First-principles data

We ran hybrid DFT (HSE06) on trigonal YGeTaO6 (P312) (-3% biaxial strain in the (0001) plane, other dimensions held) and found that its photon energy at which the absorption coefficient reaches 10 μm⁻¹ is 6.128 eV, its reflectance at 589 nm is 10.93 %, its real refractive index (589 nm) is 1.988, its optical constant k at λ = 589 nm is 0.000, its real refractive index (193 nm) is 2.839 and its optical constant k at λ = 193 nm is 0.454. We ran AM05 on In3GaP4 (R-3m) (at 6 GPa) (remark: doubtful: the k-mesh, or the interpolation on it, may be too coarse) and found that its N(E) within ~0.2 eV of EF is 0.457 states/eV per atom. We ran MACE-MPA-0 (machine-learned potential) on orthorhombic SnSi5 (Fmm2) (remark: without LO-TO splitting) and found that its highest phonon wavenumber at q = 0 (without LO–TO splitting) is 393 1/cm. We ran DFT-PBEsol on rhombohedral NaYIn2Cl6 (R3) and found that its average electron effective mass is 1.02 m0.